Crystal, Case, Method, Remark, Mean energy of the second-lowest minority-spin Nb d level in the conduction band (above the valence band edge) [eV], Bottom of the second-lowest minority-spin Nb d level in the conduction band (above the valence band edge) [eV], Top of the second-lowest minority-spin Nb d level in the conduction band (above the valence band edge) [eV], Filling of the second-lowest minority-spin Nb d level in the conduction band [%], Share on Nb of the second-lowest minority-spin Nb d level in the conduction band [%]
R-3c α-Ga2O3 with 1.56% Nb_Ga (Nb concentration 6.5×10²⁰ cm⁻³), "periodic neutral impurities, r2SCAN lattice of the undoped host, spin-orbit coupling neglected", TASK on r2SCAN geometries, not checked against measurements, 7.32, 7.20, 7.39, 0.0, 57